Computed values

DFT (r2SCAN) predicts that the NiCu16ZnGe6 (10-1) surface (No. 6) (without spin polarization) has a surface energy per unit area of 1.1 J m⁻².
r2SCAN+rVV10 gives the KBa4Sr3Bi3Te3 (20-1) surface (No. 11) a surface energy per unit area of 0.5 J m⁻².
DFT (r2SCAN) predicts that the (121) surface of Sr2ZrGeO6 (I4/m) has a surface energy per unit area of 1.4 J m⁻².
r2SCAN+rVV10 gives the Mg5Bi2Se2 (101) surface (No. 122) a surface energy per unit area of 0.7 J m⁻².
DFT (r2SCAN) predicts that the (101) surface of ZnPdSe2 (P42/mmc) (remark: may be polar) has a surface energy per unit area of 0.6 J m⁻².
DFT (r2SCAN) gives the NiRuSi2 (010) surface (No. 4) (without spin polarization) a surface energy per unit area of 1.8 J m⁻².
DFT (r2SCAN) gives the Ac2GaAlO6 (110) surface (No. 123) (remark: may be polar) a surface energy per unit area of 3.6 J m⁻².
DFT (r2SCAN) gives the Sr4HfTi3O12 (101) surface (No. 88) a surface energy per unit area of 1.5 J m⁻².